DFT results

r2SCAN meta-GGA predicts that Rb8WMo8Sb6TeO48 (space group #5) has a volumetric mass density of 4.85 g/cm3 and a signed distance to the hull of all other phases (positive above) of 20 meV atom⁻¹.